With r²SCAN, we obtain for Al1 Mn6 Pt1 [Pm-3] a density of 7.537 g/cm3, a mean NN distance of 2.540 Å, a cell length a of 4.954 Å and a mean distance between the manganese site and the 14 closest atoms of 2.878 Å.
Calculations on Cr6 P1 Sn1 [Pm-3] with r²SCAN yield a density of 7.766 g/cm3 and a cell length a of 4.622 Å.